PBEsol predicts that In2AlGaTe4 in P1 has a D_calc of 5.840 g/cm3, a nearest-neighbor distance averaged over all atoms of 2.786 angstrom, a lattice constant a of 6.765 angstrom, a unit cell dimension b of 6.786 angstrom, a lattice constant c of 6.828 angstrom and an average distance from the Te site to its 2 nearest neighbors of 2.642 angstrom.
r2SCAN predicts that ordered AuIn₀.₅Al₀.₅SSe in No. 5 (-3% (010) biaxial strain) has an energy relative to the unstrained structure of 10.15 meV atom⁻¹ and a mean in-plane stress (negative in compression) of -2.289 GPa.